Within rev-vdW-DF2, the band of the symmetric C-H stretch of CH3 bonded to C (2 modes per cell) at the reacting site after the step Ru(dmbd)(CO)3 → Ru(dmbd)(CO)2* + CO (dmbd = 2,3-dimethylbutadiene) on β-Si<sub>3</sub>N<sub>4</sub>(0001) covered with NH<sub>2</sub> (6.0 nm⁻²) and NH (6.0 nm⁻²) (1.5 nm² cell) (remark: the product may have lower forms) is found to have an average interatomic distance in the bonds that stretch of 1.105 Å.